DFT results

With r2SCAN meta-GGA, we obtain for an O atom (bonded to 2 In and 1 Ga; 2.91 Å from the defect) at interstitial H (charge +1; as a hydroxyl; nearest metals In at 2.6 Å, In at 2.6 Å, Ga at 2.8 Å, Zn at 3.4 Å and In at 3.5 Å) in low-density amorphous InGaZnO4 (4.75 g/cm³) (remark: not checked against measurements; a learned potential made the glass; without the cell's charged background, about 0.2 eV higher per unit of positive charge; with the core hole its sign may differ) an initial-state chemical shift of the O 1s binding energy from its mean in the defect-free film of 0.37 eV and a change in the atom's initial-state O 1s binding energy on introducing the defect of 0.24 eV.